First-principles data

[r2SCAN] Ti₄NiIr₃ (I4/mmm), (114) face, Ti₄NiIr₃ termination above Ti₄NiIr₃: work function Φ = 4.24 eV
[r2SCAN] BaFeTeO₆ (C2): formation enthalpy = -1.79 eV per atom
[r2SCAN] δ-Ni₃Sb, (001) face, NiSb termination above 2 Ni: surface relaxation Δz of the outer Ni atoms (relative to the slab center, outward positive) = -0.17 angstrom, surface relaxation Δz of the outer Sb atoms (relative to the slab center, outward positive) = 0.09 angstrom
[r2SCAN] Rh₂CoSn (I4/mmm), (101) face, a half-occupied layer of Sn termination above Rh: on-site magnetic moment μ of the outermost Rh atoms = 0.41 Bohr magnetons, on-site magnetic moment μ of the outermost Co atoms = 2.24 Bohr magnetons